With r2SCAN meta-GGA, we obtain for ScNaSTe (Cc) a ⟨d_NN⟩ (Sc site, 2-fold coordination) of 2.469 Å.